Simulation summary

compound; symmetry; case; method; result
cubic TaRu3C; Pm-3m, no. 221; -; r2SCAN; total magnetic moment per atom 0.00 Bohr magnetons per atom
rhombohedral diantimony tritelluride; -; orbitals: Sb Te; r²SCAN+D4; "proportion of antimony p states at the bottom of the conduction band of a free-standing single layer 64 %; proportion of tellurium s states at the bottom of the conduction band of a free-standing single layer 19 %; proportion of tellurium p states at the bottom of the conduction band of a free-standing single layer 11 %"
orthorhombic bismuth pyrotitanate (011) surface; Ima2, no. 46; -; r2SCAN; specific surface energy 0.81 J m-2
triclinic Cu2Mo4O13; P-1, no. 2; -; r2SCAN; "crystal density 4.26 g/cc; energy relative to competing phases 38 meV per atom; atomisation energy per atom 5.33 eV atom⁻¹"